Calculated properties

Cantera run on SiF4 in I-43m, No. 217, energy: 41.6 finished: retention temperature = 134 K, sublimation temperature at 1 bar = 239 K, enthalpy of sublimation at 1 bar = 37.7 kJ/mol